First-principles data

NbNi5Zn4 (P4/mmm) by r²SCAN → mean Bader basin volume (Nb) 13.8 Å³, mean Bader basin volume (Ni) 12.4 Å³, mean Bader basin volume (Zn) 11.2 Å³
ZnFeGeO4 (P4122) by r2SCAN+U → nearest neighbours (Ge–O) 1.88 Å, nearest neighbours (Zn–O) 1.98 Å, nearest neighbours (Fe–O) 2.10 Å
Li3CuF7 (Cm) by r²SCAN → distance to the next valence band of its spin 0.19 eV
ScZr3Zn8 (R3m) by r²SCAN → magnetisation 0.24 T, spin polarisation at Fermi level 11 %
SrCaAg4In2 (R-3m) by r²SCAN → width of hyperbolic range 0.00 eV, mean interband ε2 from 800 to 2500 nm 29
RbNaCd2Br6 (R3) by r2SCAN+rVV10 → electron density of states mass 0.33 m_e, effective density of conduction states at 300 K 4.8e+18 per cm³, distance to the next conduction band 3.10 eV, hole mass 1.6 m_e, hole density of states mass 5.6 m_e, effective density of valence states at 300 K 3.3e+20 per cm³
La4Fe3In16 (P4/mmm) by r²SCAN → mean Bader basin volume (La) 23.8 Å³, mean Bader basin volume (Fe) 16.4 Å³, mean Bader basin volume (In) 26.4 Å³
Rh2ZrIn (I4/mmm) by r²SCAN → field gradient Vzz (Rh) 0.16 ×10²¹ V/m², field gradient's asymmetry (Rh) 0.00, field gradient Vzz (Zr) -0.70 ×10²¹ V/m², field gradient's asymmetry (Zr) 0.00, quadrupole coupling size (Zr) 2.98 MHz, highest NQR line (Zr) 0.895 MHz
Cs2SiP2 (Ibam) by GW (G0W0 from r2SCAN) → calculated band gap 2.56 eV
CeSbTe (Pnma) by r2SCAN+rVV10 → electrons per atom (filled shells, Ce 5d) 2.1, electrons per atom (filled shells, Ce 4f) 1.2, band centre from the Fermi level (filled shells, Ce 4f) -0.30 eV, electrons per atom (filled shells, Sb 5s) 1.7, band centre from the Fermi level (filled shells, Sb 5s) -9.17 eV, electrons per atom (filled shells, Sb 5p) 3.3
MgTi3N (Cmcm) by r²SCAN → volume 15.1 Å³ per atom
Zn2Se3O8 (C2/c) by r²SCAN → volume 14.6 Å³ per atom